First-principles data

aqueous oxidation of the Si-Si bond of SiH2-SiH2 in the ring SiH2(SiH2)4 (a cluster model of amorphous silicon) by peracetic acid, multistep oxidation in 1 M etchant with 3 extra explicit solvent waters
functional: ωB97M-V/SMD//B3LYP-D4
remark: this method missed its lab check; in ωB97M-V/SMD it lies below a neighboring minimum, so is no barrier from that side
first transition-state Gibbs energy referenced to infinitely separated reactants (silicon–oxygen bond formation and 3 hydrogen transfers, 25 °C): 95.4 kJ/mol

wet-etch scission of the Si-Si bond of the phosphorus-doped silicon model cluster SiF3-SiH2PH2 by HF2⁻, plus 3 explicit H2O, etchant conc. 1 M, proceeding associatively
functional: r2SCAN-D4/SMD//B3LYP-D4
remark: this method missed its lab check; no saddle was found, so a constrained structure stands in for it
free energy of the Si–F bond-forming transition state TS1 relative to the isolated reactants at 25 °C: 27.5 kJ/mol

aqueous cleavage of the Si-As bond of SiF3-AsH2 (a cluster model of arsenic-doped silicon) by water, pure water, 3 explicit water molecules added, via the associative pathway
functional: ωB97M-V/SMD//B3LYP-D4
remark: this method missed its lab check; in ωB97M-V/SMD it lies below a neighboring minimum, so is no barrier from that side
free energy of the Si–O bond-forming transition state TS1 relative to the isolated reactants at 25 °C: 28.5 kJ/mol
Gibbs energy ΔG of transition state 2 (transfer of hydrogen) relative to the infinitely separated reactants at 25 °C: 18.4 kJ/mol

the aqueous cleavage of the Si-O bond of SiF3-OSiH3 (a cluster model of SiO2) by HF, 4 further explicit waters, etchant at 1 mol/L, associative path
functional: ωB97M-V/SMD//B3LYP-D4
remark: this method missed its lab check; no saddle was found, so a constrained structure stands in for it
ΔG‡(TS1) vs. separated reactants (Si–F formation + H transfer, 25 °C): 25.5 kJ/mol